Simulation summary

We ran optB88-vdW//rev-vdW-DF2 on the W(110) surface reaction step Al(CH3)3(s) + WCl5(s) → Al(CH3)3Cl(s) + WCl4(s), with (s) denoting an adsorbed surface species (remark: the same calculation in rev-vdW-DF2 missed its lab check; only an estimate, as no saddle converged) and found that its activation barrier from the separately adsorbed reactants is 0.19 eV.
When interstitial P in MoSi2 (space group I4/mmm) is calculated with DFT-PBEsol (remark: not checked against measurements; may not be converged with the cell's size), the formation energy relative to that of P's most stable site (extreme Mo-rich limit, where a native defect costs no energy) is 6.93 eV, the formation energy relative to that of P's most stable site (extreme Si-rich limit, where a native defect costs no energy) is 4.06 eV and the formation energy relative to that of P's most stable site (chemical potentials midway between their two extremes) is 5.49 eV.
We ran r²SCAN+rVV10 on one CO molecule in OSG network (SiCOH) of composition Si32C16O48H32 whose bridging units are 25% CH2 (at one cell's bottleneck, in a ring of 7 Si and 7 O atoms, centred 2.46 Å from the nearest atom of the undisturbed glass, closest contact C to O 2.69 Å, at the transition state) (remark: the glass is a bond-switching model) and found that its Bader charge of the molecule is -0.02 e, its bond length in the molecule is 1.139 Å, its largest displacement of an atom of the glass is 0.23 Å and its strain energy of the glass is 0.18 eV.
When gaseous ZnEt(NH2) (name: amido(ethyl)zinc) is calculated with ωB97M-V//ωB97X-D3(BJ), the N 2p share of the orbital emptied by vertical ionization is 92 % and the root-mean-square radius of the orbital emptied by vertical ionization is 1.3 Å.
We ran PBE0-D3(BJ) on the gas-phase reaction BH2Et → BHEt + H (remark: not checked against measurements) and found that its bond dissociation enthalpy at 298 K is 417.2 kJ/mol and its reaction entropy at 298 K and 1 bar is 119 J/(mol K).
When the gas-phase dissociation SnClI3 → SnClI2 + I is calculated with r²SCAN-D4//ωB97X-D3(BJ) (remark: not checked against measurements), the bond dissociation energy at 0 K is 2.21 eV.
We ran rev-vdW-DF2 on an ordered monolayer of the phosphonic acid C18H39O3P (R-PO(OH)2 → RPO3H* + ½ H2, R = octadecyl) on bare Cu(100) substrate (5.26 molecules per nm², 2 per cell) (remark: this kind of calculation missed its lab check; a proton has passed between the heads, so the equation gives their average form) and found that its monolayer thickness (from the uncoated surface's top atom to the molecules', not counting H) is 23.9 Å.
When B on C's site in 4H-SiC (space group P63mc) (4H polytype, quasi-cubic (k) C site, charge -1, no free-carrier scattering, 1e20 defects/cm³) is calculated with PBEsol (partly with r²SCAN force constants) + T-matrix and Boltzmann transport (remark: the same calculation in r2SCAN missed its lab check on dopants that give free carriers; the defect's scattering is probably a little low; the change in the bonds probably reaches beyond the atoms calculated), the lattice thermal conductivity at 300 K (perpendicular to c) is 412 W/(m K) and the lattice thermal conductivity at 300 K (along c) is 340 W/(m K).
When a-SiO2 with free OH groups (restructured, HF uptake of 5.5 molecules nm⁻²) (1.45 nm² cell) is calculated with r²SCAN+rVV10 (remark: a rebuilt layer, which a real surface needn't reach; one patch of a glass that a learned potential made), the mean Bader charge before the modification (lifted surface Si bonded to 2 F of the added atoms) is 3.32 e, the mean Bader charge after the modification (lifted surface Si bonded to 2 F of the added atoms) is 3.37 e, the mean length of the intact back bonds to O before the modification (lifted surface Si bonded to 2 F of the added atoms) is 1.643 Å and the mean length of the intact back bonds to O after the modification (lifted surface Si bonded to 2 F of the added atoms) is 1.605 Å.
When the reaction MoCl5 → MoCl4* + Cl* at a full inhibitor layer of butylphosphonic acid (bound by BuPO3H2 + OH* → PC4H10O3* + H2O; 1.4 per nm²), less one molecule per cell, on amorphous WO3 with 4.1 OH/nm² (model of the native oxide on W) (1.46 nm² cell) is calculated with HSE06-D3(BJ)//r²SCAN+rVV10 (remark: not checked against measurements; an unconfirmed saddle; one patch of a glass that a learned potential made), the transition-state energy (relative to the separated reactants) is -0.98 eV, the activation barrier (from the adsorbed state) is 0.34 eV and the shift of the transition-state energy by the inhibitor (inhibited less uninhibited surface, each at its best site) is -0.04 eV.
We ran binary-encounter-Bethe (BEB) theory on Hartree-Fock orbitals with an ωB97M-V threshold on gaseous W(CO)4(N2) (name: tetracarbonyl(dinitrogen)tungsten) (remark: not checked against measurements; its ionization threshold is unsure; Hartree-Fock's electronic state may differ from DFT's) and found that its total electron-impact ionization cross section at 50 eV is 16.7 Å², its total electron-impact ionization cross section at 70 eV is 18.4 Å², its total electron-impact ionization cross section at 100 eV is 18.5 Å², its total electron-impact ionization cross section at 200 eV is 15.6 Å², its total electron-impact ionization cross section at 500 eV is 9.59 Å² and its total electron-impact ionization cross section at 1000 eV is 5.94 Å².
When the gas-phase dissociation SnH2I2 → SnH2I + I is calculated with r²SCAN-D4//ωB97X-D3(BJ) (remark: not checked against measurements), the bond dissociation energy at 0 K is 2.58 eV.
When the etch step (*Ge)2(*GeCl)SiCl → the surface without it + SiCl2(g) (SiCl2 leaving, with its neighbour's Cl) on Si0.5Ge0.5(100)-2×1 with one Cl saturating the dangling bond of each dimer atom (at the Si that starts bonded to Cl at 2.04, Ge at 2.38, Ge at 2.39 and Ge at 2.46 Å, whose 2.39 Å bond breaks, whose 2.38 Å bond breaks, whose 2.46 Å bond breaks, 1.22 nm² cell) is calculated with RPBE//r²SCAN+rVV10 (remark: not checked against measurements; for the first to leave a perfect terrace; one random arrangement of the alloy), the reaction energy (to the adsorbed products, before desorption) is 2.67 eV.
When an interstitial O2 molecule in amorphous In-Ga oxide (In:Ga = 1:2) (at a site beside a void where it rests at charge 0 as a triplet O2 molecule, with O bonded to Ga at 2.26 Å, and O bonded to no metal) is calculated with DD-PBE0 (remark: a learned potential made the glass; not checked against measurements, and a related check on crystals missed; one site in one model), the effective correlation energy U is 0.83 eV.
We ran ωB97M-V//ωB97X-D3(BJ) on gaseous AlClBr (name: bromochloroaluminium) and found that its change in the cation's energy on relaxing from the neutral's geometry is -0.98 eV and its change in the anion's energy on relaxing from the neutral's geometry is -0.54 eV.
When monoclinic (P21/c) HfO2 with Al on 12.5% of the cation sites and compensating vacancies on 3.12% of the O sites, with the dopants filling adjacent cation planes in turn, normal to the polar phase's b axis (stress-free, Hf28Al4O62 cell) is calculated with r²SCAN+rVV10, the mean static permittivity (at fixed strain) is 16.5, the lowest principal static permittivity (at fixed strain) is 14.2, the middle principal static permittivity (at fixed strain) is 16.9 and the highest principal static permittivity (at fixed strain) is 18.3.